1. TiAlN₂ [I4₁/amd, #141], B trapped at a vacancy of N: RPBE on rescaled r2SCAN geometries (remark: not checked against measurements) log₁₀ cv for 50% B trapping at 100 °C (cv in vacancies per host atom) -69.8, log₁₀ cv for 50% B trapping at 400 °C (cv in vacancies per host atom) -38.6, log₁₀ cv for 50% B trapping at 800 °C (cv in vacancies per host atom) -24.1
2. Ta₂N [P3̄1m, #162], B trapped at a vacancy of N, the lowest of the inequivalent N sites: RPBE on rescaled r2SCAN geometries (remark: not checked against measurements; the lowest interstitial has a host atom off its site, which may take a high barrier to reach; in the undisturbed crystal it would dissolve less, bind to vacancies more strongly and perhaps move faster) log₁₀ cv for 50% B trapping at 100 °C (cv in vacancies per host atom) -27.6, log₁₀ cv for 50% B trapping at 400 °C (cv in vacancies per host atom) -15.2, log₁₀ cv for 50% B trapping at 800 °C (cv in vacancies per host atom) -9.4